Simulation summary

We ran HSE06 on the (001) surface plane of Zn2Pt2Ti (space group #12) (13.3 Å film) and found that its electron work function is 4.57 eV. When a (10-10) slab of AlTaTi (about 8 Å thick) is calculated with WC, the electron work function is 3.95 eV.